{"compound": "MnRb2S2", "space_group": "Ibam, orthorhombic", "method": "r²SCAN+rVV10", "separation of the two highest valence bands in the VBM spin channel [eV]": 0.00}
{"compound": "Fe2Ti3P6O24Te", "space_group": "P1", "method": "r²SCAN+U", "separation of the two highest valence bands in the VBM spin channel [eV]": 0.15, "separation of the valence-band edges of the two spin channels [eV]": 1.97}
{"compound": "CoK5O2Te", "space_group": "P4/mmm, tetragonal", "method": "r²SCAN+rVV10", "separation of the two highest valence bands in the VBM spin channel [eV]": 0.02}
{"compound": "LiCaNpN3", "space_group": "P21/m", "method": "r2SCAN", "separation of the two highest valence bands in the VBM spin channel [eV]": 0.05}
{"compound": "La2NiO6Pt", "space_group": "C2/m, monoclinic", "method": "r²SCAN+U", "separation of the two highest valence bands in the VBM spin channel [eV]": 0.20}
{"compound": "CoF8NaNi2", "space_group": "Cmmm, orthorhombic", "method": "r²SCAN+U", "separation of the two highest valence bands in the VBM spin channel [eV]": 0.00}
{"compound": "Mg6MnSe8", "space_group": "Fm-3m", "method": "r2SCAN", "separation of the two highest valence bands in the VBM spin channel [eV]": 0.00}
{"compound": "CrO6SrTe", "space_group": "P-31c, trigonal", "method": "r2SCAN", "separation of the two highest valence bands in the VBM spin channel [eV]": 0.00}
{"compound": "FeLiO6Pm2", "space_group": "R-3, rhombohedral", "method": "r²SCAN+U", "separation of the two highest valence bands in the VBM spin channel [eV]": 0.19}
{"compound": "BaMnSe4Sn2", "space_group": "Cmcm, orthorhombic", "method": "r²SCAN+rVV10", "separation of the two highest valence bands in the VBM spin channel [eV]": 0.37}
{"compound": "NpPb2Rb3S6", "space_group": "C2/m, monoclinic", "method": "r²SCAN+rVV10", "separation of the two highest valence bands in the VBM spin channel [eV]": 0.14}
{"compound": "CuF6GaK", "space_group": "P21/c, monoclinic", "method": "r2SCAN", "separation of the two highest valence bands in the VBM spin channel [eV]": 0.00}